Simulation summary

Within r²SCAN, an O atom (bonded to 2 Ga and 1 Zn; 3.72 Å from the defect) at interstitial H (charge -1; as a hydroxyl; nearest metals Zn at 2.4 Å, Ga at 2.4 Å, Ga at 2.4 Å, Ga at 2.5 Å and Ga at 2.7 Å) in non-crystalline In–Ga–Zn oxide with [In]:[Ga]:[Zn] = 1:4:1 (remark: such values missed their lab check; a learned potential made the glass; metals trap two of the electrons, and in HSE06 such forms are almost never as stable as charge +1; includes a lasting rearrangement of the glass) is found to have a ¹⁷O NMR quadrupolar coupling parameter C_Q of 4.76 MHz and an asymmetry η$_Q$ of the quadrupole coupling tensor of 0.64.
the aqueous oxidation of the Si-Sn bond of SiH3-SnH3 (a cluster model of SiGeSn) by peracetic acid (3 further explicit waters, etchant at 1 mol/L, multistep oxidation) was studied in LC-ωPBE-D3(BJ)/SMD//B3LYP-D4 (remark: this method missed its lab check; the change with temperature is unreliable), where its log₁₀(k$_{TST}$/s⁻¹) per bond (80 °C, [etchant] = 1 M) equals -5.5.
An O atom (neighbours Ga at 1.85 Å (which has 4 O), Zn at 1.99 Å (4 O), In at 2.10 Å (5 O); 2.66 Å from the defect) at an O vacancy (charge 0; the missing O was bonded to 1 In, 1 Ga and 2 Zn; nearest metals Ga at 1.5 Å, Zn at 1.5 Å, Zn at 2.3 Å, In at 2.7 Å and Ga at 3.4 Å) in non-crystalline In–Ga–Zn oxide with [In]:[Ga]:[Zn] = 1:3:2 was studied in LAK with a full core hole on r2SCAN geometries (remark: such values missed their lab check; a learned potential made the glass), where its oxygen K-edge absorption threshold shift ΔE relative to the same atom in the absence of the defect equals 0.18 eV and its O K-edge absorption centroid shift relative to the same atom without the defect equals -0.09 eV.
Within rev-vdW-DF2 on r2SCAN+rVV10 geometries, the reaction Zn-O + NH3 → Zn-NH2 + H-O of one molecule with one Zn-O bond in non-crystalline ZnSnO$_3$ (at one 2.09 Å bond picked as typical, with the attacked Zn bonded to 4 O, and the leaving O to 2 Sn and 1 Zn at angles of 95° and 140° to the bond) (remark: the same calculation in r2SCAN+rVV10 missed its lab check on reaction energies; a learned potential made the glass; other bonds change too; the search is unsure in glasses with a metal) is found to have an energy change on reaction, starting from the free gas and the gas-free glass (negative when favoured) of 0.87 eV.
An O atom (bonded to 1 In and 3 Zn; 3.25 Å from the defect) at an O vacancy (charge +2; the missing O was bonded to 1 In and 3 Zn; nearest metals Zn at 2.3 Å, Zn at 2.3 Å, Zn at 2.5 Å, In at 2.5 Å and Zn at 3.1 Å) in amorphous In-Zn oxide (In:Zn = 1:3) was studied in r²SCAN (remark: not checked against measurements; a learned potential made the glass; includes a lasting rearrangement of the glass; without the cell's charged background, about 0.2 eV higher per unit of positive charge; with the core hole its sign may differ), where its O 1s XPS binding energy shift (initial-state approximation) referenced to the mean of all O sites in the defect-free film equals -0.02 eV and its initial-state O 1s core-level binding energy shift relative to the same atom in the defect-free structure equals 0.02 eV.
Pd on B's site in BN [F-43m] was studied in r2SCAN with HSE06 band edges (remark: less sure for a partly filled d or f shell; the host's gap may be too narrow), where its charge-state transition level (0/+) referenced to the VBM equals 1.62 eV, its charge-state transition level (0/+) under the CBM equals 4.17 eV, its charge-state transition level (−/0) referenced to the VBM equals 3.54 eV, its charge-state transition level (−/0) under the CBM equals 2.25 eV, its charge-state transition level (2−/−) referenced to the VBM equals 4.73 eV and its charge-state transition level (2−/−) under the CBM equals 1.06 eV.
Within r2SCAN + Landauer transport, the fcc Ir(111)/FeB-type TiSi(010) interface (listed from the bottom up, matched at 15:3 surface cells, strained by up to 1.3%, each crystal's close-packed rows turned from the last one's by 8°) (remark: this method missed its lab check on sharp joins of pure metals; an idealized interface; it has moments that may be an artifact) is found to have an AR of 4.39 fΩ m², a mean electron reflection probability for incidence from the lower Ir of 92.1 %, a mean R for electrons entering the interface from the upper TiSi of 39.7 % and a ballistic Landauer conductance per unit area of 0.1500 ×10¹⁵ S/m².
Ru$_{\mathrm{i}}$ in Bi$_3$SbTe$_6$ [R$\bar{3}$m] (an ordered alloy) was studied in r2SCAN+rVV10 (remark: the spin is unsure; a lower state may be missing), where its number of unpaired electrons in the +2 charge state equals 0.0, its number of unpaired electrons in the +1 charge state equals 1, its number of unpaired electrons in the 0 charge state equals 2, its number of unpaired electrons in the -2 charge state equals 0.0, its Ru site-projected magnetic moment inside the PAW augmentation sphere, defect charge +1 equals 0.50 μB and its Ru site-projected magnetic moment inside the PAW augmentation sphere, defect charge 0 equals 1.04 μB.
Within PBEsol, the band of the Ge-Si stretch of Si bonded to three C and Ge (one mode per cell) at the reacting site after the step Ge-H* + SiMe3(NMe2) → Ge-SiMe3* + HNMe2 on Ge(100)-(2×1):H with one H bonded to each Ge of every dimer (1.3 nm² cell) (remark: not checked against measurements; the product may have lower forms) is found to have a per-cell infrared absorption intensity for light polarized normal to the surface of 2.3 km/mol.
NH2 adsorbed on Rh(211) precovered with 1.7 (Cp) per nm² (1.78 nm² cell) was studied in r2SCAN+rVV10//rev-vdW-DF2 (remark: the same calculation in rev-vdW-DF2 missed its lab check on clean surfaces; the search may have missed a lower arrangement of the layer; the slab's lower magnetic state isn't used), where its formation energy (reference species: NH$_3$(g), H$_2$(g)) equals -0.99 eV.
Within PBEsol, randomly distributed substitutional Mo on Ta sites in TaC [Fm$\bar{3}$m] (12.0 per 100 lattice sites, or 24% of the Ta sites) is found to have a D$_{calc}$ of 13.2 g cm⁻³ and a ΔV/V$_0$ vs. the defect-free crystal with equal site count (uncertainty ≥ 0.5 percentage points) of -1.3 %.
The Ca$_{\mathrm{Ga}}$–Al$_{\mathrm{Ga}}$ pair in wurtzite GaN [P6$_3$mc] (charge +1, spin 1, about C1 symmetry, nucleus: Ca with 4 N at 2.19 to 2.27 Å, part of the defect, 2.27 Å from the atom with the most spin) was studied in DD-PBE0 on HSE06 geometries, where its site spin magnetisation (Voronoi-cell integration) equals 0.082 electrons.
Phosphorus on the boron sublattice at the B-core 30° Shockley partial dislocation in BAs [F$\bar{4}$3m] (Burgers vector 1/6⟨112⟩, line along ⟨110⟩, glide plane (111), core structure: glide set, with its core atoms paired along the line, one defect per 13.5 Å of line) was studied in r²SCAN, where its d$_{min}$(P–X) in bulk, X = any neighboring atom, charge state +2 equals 2.29 angstrom and its Löwdin partial charge of P in the bulk for the +2 charge state equals 0.20 e.
Si at the symmetric Σ7 [$\bar{1}$11] tilt grain boundary on the (321) plane in bcc W (substituting for W 2.1 Å from the boundary plane, one solute atom per 0.94 nm²) was studied in r²SCAN (remark: this method missed its lab check), where its solute binding energy relative to a substitutional site in bulk W, negative if bound equals -0.42 eV.
Within r2SCAN (VASP), Ga_Al at the (111) intrinsic stacking fault in AlN [F$\bar{4}$3m] (charge 0) is found to have a relaxation volume Ω$_{rel}$ in the bulk-like region distant from the fault of 2.1 Å³.
Ca$_{\mathrm{C}}$ in 4H-SiC [P6$_3$mc] (4H polytype, hexagonal (h) C site, charge +2, Ca relaxed off the site, no free-carrier scattering, 1e20 defects/cm³) was studied in HSE06 (partly with r2SCAN force constants) + T-matrix and Boltzmann transport (remark: the same calculation in r2SCAN missed its lab check on dopants that give free carriers; rough, as its electronic state depends on the k-points), where its mean phonon-defect scattering rate at 2 THz (mass perturbation only) equals 0.075 ns⁻¹, its mean phonon-defect scattering rate at 3 THz (mass perturbation only) equals 0.42 ns⁻¹, its mean phonon-defect scattering rate at 4 THz (mass perturbation only) equals 1.5 ns⁻¹, its mean phonon-defect scattering rate at 6 THz (mass perturbation only) equals 13 ns⁻¹, its mean phonon-defect scattering rate at 8 THz (mass perturbation only) equals 70 ns⁻¹ and its mean phonon-defect scattering rate at 12 THz (mass perturbation only) equals 29 ns⁻¹.
Within r²SCAN, Ge at the coincidence-site-lattice interface Ru(0001)/β-Si$_3$N$_4$(0001) (substituting on the most open Ru site, one solute atom per 1.58 nm², matched at 25:3 surface cells, rotated by 30°, Si3N4 strained by 2.6% and 2.6%) (remark: not checked against measurements; an idealized interface, with no sites tried inside the Si3N4) is found to have a solute binding energy relative to a substitutional site in bulk Ru, negative if bound of -0.95 eV.
A random atom in amorphous InZnO_x (In/Zn = 1/1) (defect-free) was studied in r2SCAN ΔSCF (remark: not checked against measurements; a learned potential made the glass), where its Zn 2p binding energy shift scatter (1σ, 14 sites) equals 0.23 eV.
the gas-phase ion-pair formation e⁻ + CrO2Et2 → CrO2Et⁻ (rearranged) + C2H5⁺ + e⁻ was studied in r2SCAN-D4//ωB97X-D3(BJ) (remark: not checked against measurements; the double hybrid and the other functionals disagree), where its thermochemical threshold at 0 K equals 8.26 eV.
An I atom (in I3Si; bonded to Si) of reacted SiI4 (split into I3Si (on Ti) and I (on Ti)) on clean TiN(100) (coverage 0.86 per nm²) was studied in RPBE ΔSCF on r2SCAN+rVV10 geometries (remark: its lab check passed, but had no case like this; other products may be lower; a charge-transfer final state, so the main line may lie higher), where its I 3d5/2 BE (vs. E$_F$, one-point calibration to experiment) equals 620.14 eV.
Within rev-vdW-DF2, an ordered monolayer of the phosphonic acid C6H7O3P (R-PO(OH)2 → RPO3H* + ½ H2, R = phenyl) on clean aluminum (111) surface (3.63 molecules per nm², 1 per cell) (remark: this kind of calculation missed its lab check) is found to have a height of the monolayer's topmost atom above that of the uncoated surface, excluding hydrogen atoms of 6.8 angstrom.
A C atom (in C7H12HfNO; bonded to H, 2 C and Hf; one of 5 alike) of the adsorbed product of the step O-Hf(C5H5)(NMe2)2* + H2O → O-Hf(C5H5)(NMe2)(OH)* + HNMe2 (earlier: HfCp(NMe2)3 binds at O-H and loses NMe2 as HNMe2) on hexagonal La$_2$O$_3$(0001) hydroxylated to 10.0 OH groups/nm² (coverage 0.83 per nm²) was studied in r2SCAN ΔSCF on r2SCAN+rVV10 geometries (remark: not checked against measurements; one of several forms of this termination; the surface is metastable, as it has a lower form; the product may have lower forms; a little less sure, as it converged slowly), where its C 1s XPS chemical shift vs. C bonded to H, 2 C and Hf in the free HfCp(NMe2)3 molecule equals -1.54 eV and its final-state effect on the C 1s binding-energy shift with respect to C bonded to H, 2 C and Hf in gaseous cyclopentadienyltris(dimethylamido)hafnium equals -0.81 eV.
Within r2SCAN on r2SCAN+rVV10 geometries, adsorbed atomic O on α-cristobalite SiO$_2$(101) bearing 4.9 Si-H bonds per nm² (coverage 0.61 per nm²) (remark: at best metastable, as a reacted form is lower; a bond of the surface opens) is found to have a ΔE$_{vac}$ relative to the adsorbate-free surface of -0.02 eV.
the reaction Mo((CH3)3CN)2(N(CH3)2)2* → Mo((CH3)3CN)(N(CH3)2)2* + (CH3)3CN* on Si-terminated tetragonal MoSi2(112) precovered with 19.4 Mo per nm² (1.65 nm² cell) was studied in harmonic transition-state theory on optB88-vdW//rev-vdW-DF2 (remark: the same calculation in rev-vdW-DF2 missed its lab check on clean surfaces' barriers; only an estimate, as no saddle converged; may be too fast, as any rise to the separated fragments isn't counted), where its log10 of the fraction of gas-phase collisions with the surface that lead to reaction at 300 °C equals 0.0.